Calculated properties

r²SCAN predicts that RbCuH$_2$ (C2/c) (temperature: 600, doping: 21) has an electron complexity factor at 600 K and n = 10²¹ cm⁻³ of 1.5, a best-to-worst-axis S²σ ratio at 600 K, at the electron concentration that maximises the best-axis S²σ of 2.7, a Fermi surface complexity factor at a hole concentration of 10²¹ cm⁻³ and 600 K of 2.9 and a best-to-worst-axis S²σ ratio at 600 K, at the hole concentration that maximizes the best-axis S²σ of 34.2.